DFT results

clean Si(001)-2×1, reaction GeH3CH3(g) → GeH2CH3* + H* (dissociative adsorption) at the two atoms of one dimer (bare Si and bare Si), 2.36 nm² cell / transition-state theory on rev-vdW-DF2//r²SCAN+rVV10 (remark: r2SCAN+rVV10 missed its lab check on barriers) / log10 of the reaction rate per free site in s⁻¹ from the gas at 1 Torr and 400 °C: 3.1 / log10 of the reaction rate per free site in s⁻¹ from the gas at 1 Torr and 600 °C: 2.8 / log10 of the reaction rate per free site in s⁻¹ from the gas at 1 Torr and 800 °C: 2.7 / log10 of the reaction rate per free site in s⁻¹ from the gas at 1 Torr and 1000 °C: 2.7 / log₁₀ of the first-order rate constant for reaction from the adsorbed state, in s⁻¹, at 400 °C: 9.8 / log₁₀ of the first-order rate constant for reaction from the adsorbed state, in s⁻¹, at 600 °C: 10.4